Calculated properties

Al-doped rutile TiO₂ with 2 Al replacing Ti and 1 O vacancy per 16 formula units, lowest-energy ordering sampled, (101) thin film, biaxial misfit strain of +1%, P1 structure, undistorted rutile axes, clamped single domain at 0 K; LDA (remark: the same calculation in r2SCAN+rVV10 missed its lab check; the rutile cell can't hold a distortion that may lower it; a very soft mode makes the permittivity uncertain normal to the film; functionals disagree over twofold along one direction; for one orientation of the dopants; the cell is polar, so this may be a frozen ferroelectric's response; undoped rutile TiO2 comes out much too soft); isotropic average of the static dielectric tensor: 487; out-of-plane static κ: 760; total (electronic + ionic) dielectric constant along a: 128; ε_b(0): 124; c-axis static κ: 1210
polar orthorhombic (Pca21) ZrO₂ with La on 6.25% of the cation sites and compensating vacancies on 1.56% of the O sites, with the dopants filling adjacent cation planes in turn, normal to the polar phase's b axis, variable-cell relaxation to zero stress, Zr₃₀La₂O₆₃ supercell; PBEsol; orientationally averaged static dielectric constant, clamped cell: 28.6; clamped static relative permittivity along a (long axis): 23.9; constant-strain static dielectric constant, b-axis component: 30.3; static dielectric constant parallel to the polarization axis c at constant strain: 31.6
Pca2_1 Hf₀.₅Zr₀.₅O₂:Ge with 6.25% Ge on the cation sublattice and 1.56% uncompensated O vacancies on the O sublattice, fully relaxed, single Hf₁₅Zr₁₅Ge₂O₆₃ SQS; HSE06 (remark: not checked against measurements); orientationally averaged static dielectric constant, clamped cell: 23.4; one third of the trace of the optical dielectric tensor: 4.56; clamped static relative permittivity along a (long axis): 20.4; constant-strain static dielectric constant, b-axis component: 24.7; static dielectric constant parallel to the polarization axis c at constant strain: 25.1
P21/c HfO₂ with 6.25% of the cations replaced by Pb, charge-balanced by O vacancies at 3.12% site concentration, fully relaxed, single Hf₃₀Pb₂O₆₂ SQS; LDA; orientationally averaged static dielectric constant, clamped cell: 18.6; minimum principal value of the static relative permittivity tensor at fixed strain: 15.9; intermediate principal low-frequency dielectric constant at constant strain, ionic plus electronic: 19.1; largest principal static dielectric constant at fixed strain: 20.8
polar orthorhombic (Pca21) ZrO2 with La on 6.25% of the cation sites and Mo on 3.12% of the cation sites, stress-free, one quasi-random Zr29La2MoO64 cell; r2SCAN+rVV10; orientationally averaged static dielectric constant, clamped cell: 28.6; clamped static relative permittivity along a (long axis): 23.0; constant-strain static dielectric constant, b-axis component: 30.9; static dielectric constant parallel to the polarization axis c at constant strain: 31.7
perovskite BaTiO₃ with 2 substitutional Y_Ti and 1 V_O in 8 formula units, stress-free P1 cell, most stable ordering found, pseudocubic frame with a ≤ b ≤ c, single-domain state at 0 K, strain held fixed; r2SCAN+rVV10 with PBEsol's Born charges and ε∞ (remark: this method missed its lab check); isotropic average of the static dielectric tensor: 25.0; total (electronic + ionic) dielectric constant along a: 24.7; ε_b(0): 24.7; c-axis static κ: 25.7
monoclinic P21/c HfO₂ co-doped with La (6.25%) and Ta (6.25%) on the cation sublattice, Hf₂₈La₂Ta₂O₆₄ SQS supercell, one configuration, matched to the polar phase's (001) plane at 0% biaxial strain, own lowest-energy orientation; PBEsol (remark: not checked against measurements); orientationally averaged static dielectric constant, clamped cell: 19.7; static permittivity normal to the film at fixed strain, with its long axis along the film's normal and its twofold axis in the film's plane: 16.3; one third of the trace of the optical dielectric tensor: 5.05; minimum principal value of the static relative permittivity tensor at fixed strain: 16.0; intermediate principal low-frequency dielectric constant at constant strain, ionic plus electronic: 21.1; largest principal static dielectric constant at fixed strain: 22.1
polar orthorhombic HfO₂ (space group Pca2_1) with 12.5% of the cations replaced by In and 12.5% by Ta, fully relaxed, single Hf₂₄In₄Ta₄O₆₄ SQS; LDA; orientationally averaged static dielectric constant, clamped cell: 22.0; clamped static relative permittivity along a (long axis): 20.0; constant-strain static dielectric constant, b-axis component: 24.3; static dielectric constant parallel to the polarization axis c at constant strain: 21.9
monoclinic ZrO₂ (P21/c) missing 1.56% of its O atoms, with the resulting vacancies uncompensated, in its most stable orientation for a coherent match to the (001) plane of the polar polymorph under -2% biaxial strain, Zr₃₂O₆₃ supercell; r2SCAN+rVV10 (remark: not checked against measurements); orientationally averaged static dielectric constant, clamped cell: 18.9; static permittivity normal to the film at fixed strain, with its long axis along the film's normal and its twofold axis in the film's plane: 16.0; one third of the trace of the optical dielectric tensor: 5.12; minimum principal value of the static relative permittivity tensor at fixed strain: 15.7; intermediate principal low-frequency dielectric constant at constant strain, ionic plus electronic: 19.9; largest principal static dielectric constant at fixed strain: 21.1
rocksalt MgO, (111) film clamped to the lattice of NbN, space group R-3m, pseudocubic axes a ≤ b ≤ c, single domain at 0 K and fixed strain; PBEsol (remark: not checked against measurements; r2SCAN+rVV10 misses the rise in permittivity seen in real (Be,Mg)O films); isotropic average of the static dielectric tensor: 12.8; out-of-plane static κ: 12.5; total (electronic + ionic) dielectric constant along a: 12.8; ε_b(0): 12.8; c-axis static κ: 12.8
polar orthorhombic (Pca21) Hf0.5Zr0.5O2 with Gd on 6.25% of the cation sites and compensating vacancies on 1.56% of the O sites, (001) film at -3% biaxial strain, one quasi-random Hf15Zr15Gd2O63 cell; PBEsol (remark: not checked against measurements); orientationally averaged static dielectric constant, clamped cell: 22.8; low-frequency dielectric constant along the growth direction at constant strain: 25.8; one third of the trace of the optical dielectric tensor: 5.29; clamped static relative permittivity along a (long axis): 19.3; constant-strain static dielectric constant, b-axis component: 23.2; static dielectric constant parallel to the polarization axis c at constant strain: 25.8
polar orthorhombic (Pca21) Hf0.5Zr0.5O2 with Fe on 18.8% of the cation sites and compensating vacancies on 4.69% of the O sites, stress-free, one quasi-random Hf13Zr13Fe6O61 cell; HSE06 (remark: an electronic state is unsure); orientationally averaged static dielectric constant, clamped cell: 24.1; clamped static relative permittivity along a (long axis): 21.6; constant-strain static dielectric constant, b-axis component: 25.3; static dielectric constant parallel to the polarization axis c at constant strain: 25.4
monoclinic (P21/c) HfO2 with Ca on 6.25% of the cation sites and compensating vacancies on 3.12% of the O sites, clamped to the polar phase's (001) plane at -2% biaxial strain, in its own lowest orientation, one quasi-random Hf30Ca2O62 cell; LDA (remark: not checked against measurements); orientationally averaged static dielectric constant, clamped cell: 16.2; static permittivity normal to the film at fixed strain, with its long axis along the film's normal and its twofold axis in the film's plane: 14.3; one third of the trace of the optical dielectric tensor: 4.89; minimum principal value of the static relative permittivity tensor at fixed strain: 14.0; intermediate principal low-frequency dielectric constant at constant strain, ionic plus electronic: 17.0; largest principal static dielectric constant at fixed strain: 17.6
polar o-phase of HfO₂ (space group Pca2_1) doped with Mo at 6.25% of cation sites and charge-balanced by vacancies on 3.12% of cation sites, fully relaxed, single Hf₂₉Mo₂O₆₄ SQS; r2SCAN; orientationally averaged static dielectric constant, clamped cell: 24.9; clamped static relative permittivity along a (long axis): 21.5; constant-strain static dielectric constant, b-axis component: 24.9; static dielectric constant parallel to the polarization axis c at constant strain: 28.3
P21/c ZrO₂ with 6.25% of the cations replaced by Mg, charge-balanced by O vacancies at 3.12% site concentration, fully relaxed, single Zr₃₀Mg₂O₆₂ SQS; HSE06; orientationally averaged static dielectric constant, clamped cell: 18.5; minimum principal value of the static relative permittivity tensor at fixed strain: 16.2; intermediate principal low-frequency dielectric constant at constant strain, ionic plus electronic: 19.2; largest principal static dielectric constant at fixed strain: 20.1
lanthanum- and gallium-doped Pca2_1 Hf₀.₅Zr₀.₅O₂ with the two dopants on 3.12% and 3.12% of the cation sites respectively and 1.56% of the O sites vacant for charge compensation, fully relaxed, single Hf₁₅Zr₁₅LaGaO₆₃ SQS; HSE06; orientationally averaged static dielectric constant, clamped cell: 23.2; clamped static relative permittivity along a (long axis): 20.9; constant-strain static dielectric constant, b-axis component: 24.0; static dielectric constant parallel to the polarization axis c at constant strain: 24.7